Calculated properties

We ran PET-MAD-S 1.6 (machine-learned potential) on ordered Mg3As1.5P0.5 in R-3m, #166 and found that its GH is 39.26 GPa, its E_Hill is 95.21 GPa, its C11 is 103.9 GPa, its C12 is 30.18 GPa, its C13 is 27.94 GPa and its C33 is 117.4 GPa.
When ordered In0.5Ga0.5N in P-4m2, #115 is calculated with DFT (PBEsol), the GH is 73.92 GPa, the E_Hill is 191.9 GPa, the C11 is 282.4 GPa, the C12 is 60.44 GPa and the C13 is 130.2 GPa.
When ZnSiN2 (zinc silicon nitride) in R3m, #160 is calculated with MACE-MPA-0 (machine-learned potential), the GH is 86.74 GPa, the E_Hill is 221.0 GPa, the C11 is 294.4 GPa, the C12 is 105.5 GPa, the C13 is 75.33 GPa and the C33 is 367.8 GPa.
We ran MACE-MPA-0+D3(BJ) (machine-learned potential) on Sb4S3Te3 in P2/m and found that its GH is 14.29 GPa and its E_Hill is 37.08 GPa.
When Pb2CdSeTe2 in P-3m1, #164 is calculated with PET-OMat-S (machine-learned potential), the GH is 13.76 GPa, the E_Hill is 37.35 GPa, the C11 is 60.83 GPa, the C12 is 35.52 GPa, the C13 is 34.45 GPa and the C33 is 60.29 GPa.
When zinc blende aluminum monophosphide is calculated with MACE-MPA-0 (machine-learned potential), the GH is 44.38 GPa, the E_Hill is 115.3 GPa, the C11 is 131.0 GPa, the C12 is 78.37 GPa, the C44 is 62.98 GPa and the VRH Poisson's ratio is 0.300.
We ran DFT (PBEsol) on InGa2N3 in P63mc, #186 and found that its GH is 80.47 GPa, its E_Hill is 207.5 GPa, its C11 is 274.4 GPa, its C12 is 110.2 GPa and its C13 is 93.66 GPa.
When TiMoCN in P3m1, #156 is calculated with PET-OMAD-S (machine-learned potential), the GH is 155.6 GPa, the E_Hill is 394.6 GPa, the C11 is 485.5 GPa, the C12 is 146.9 GPa, the C13 is 167.8 GPa and the C33 is 639.9 GPa.
When CuAlSb4O12 in P2/m, #10 is calculated with SevenNet-l3i5 (machine-learned potential), the GH is 51.10 GPa and the E_Hill is 135.9 GPa.
We ran PET-OMat-S (machine-learned potential) on MnTi2HfO6 in R3 and found that its GH is 64.41 GPa, its E_Hill is 171.8 GPa, its C11 is 274.6 GPa, its C12 is 148.9 GPa, its C13 is 119.1 GPa and its C33 is 237.2 GPa.
We ran SevenNet-0 (machine-learned potential) on LaGdCu2O4 in C2/m, #12 and found that its GH is 26.08 GPa, its E_Hill is 72.24 GPa, its VRH Poisson's ratio is 0.385, its longitudinal wave speed cL in a polycrystal is 4.886 km s⁻¹, its transverse sound velocity vt of the polycrystalline aggregate is 2.112 km s⁻¹ and its ΘD (elastic) is 274.7 K.
When TaW in Pm-3m, #221 is calculated with MACE-MPA-0 (machine-learned potential), the GH is 94.44 GPa, the E_Hill is 255.9 GPa, the C11 is 469.6 GPa, the C12 is 206.8 GPa, the C44 is 75.51 GPa and the VRH Poisson's ratio is 0.355.
When ZnCl2 (zinc(II) chloride) in R-3m, #166 is calculated with PET-OMAD-S+D3(BJ) (machine-learned potential), the GH is 13.59 GPa, the E_Hill is 35.19 GPa, the C11 is 84.50 GPa, the C12 is 31.74 GPa, the C13 is 11.15 GPa and the C33 is 27.53 GPa.
When BiIn3O6 in R3, #146 is calculated with MACE-MPA-0 (machine-learned potential), the GH is 50.45 GPa, the E_Hill is 134.2 GPa, the C11 is 224.8 GPa, the C12 is 124.0 GPa, the C13 is 91.00 GPa and the C33 is 158.7 GPa.
When ordered PbS0.2Te0.8 in I4/mmm, #139 is calculated with PET-OMat-S (machine-learned potential), the GH is 19.48 GPa, the E_Hill is 50.16 GPa, the C11 is 64.14 GPa, the C12 is 41.43 GPa, the C13 is 11.97 GPa and the C33 is 94.95 GPa.
We ran MACE-MPA-0 (machine-learned potential) on Mn2CoFeGe2 in P-6m2, #187 and found that its GH is 55.46 GPa, its E_Hill is 146.1 GPa, its C11 is 276.2 GPa, its C12 is 133.0 GPa, its C13 is 55.71 GPa and its C33 is 197.0 GPa.